Calculated properties

| crystal | system | functional | remark | diffusion activation energy E_D [eV] |
|---|---|---|---|---|
| one chlorine atom introduced into the amorphous Ta₇₅Si₂₅ structure | in one cell, at the highest saddle of the easiest endless path, with nearby atoms Ta 2.33, Ta 2.34, Ta 2.40, Ta 2.41, Ta 2.95 Å away, without zero-point energy | PBEsol on rescaled r2SCAN geometries | not checked against measurements; a most stable site has a host atom moved to another place, and a lower one may have been missed; for H in metallic glasses such barriers are mostly above the measured ones; a learned potential made the glass | 2.13 |
| one sulfur atom introduced into the amorphous Ta₂N structure | in one cell, at the highest saddle of the easiest endless path, with nearby atoms Ta 2.25, Ta 2.34, Ta 2.38, Ta 2.44, Ta 2.53, Ta 2.78 Å away, without zero-point energy | PBEsol on rescaled r2SCAN geometries | not checked against measurements; a most stable site has a host atom moved to another place, and a lower one may have been missed; an unconverged hop may be higher; for H in metallic glasses such barriers are mostly above the measured ones; a learned potential made the glass | 3.28 |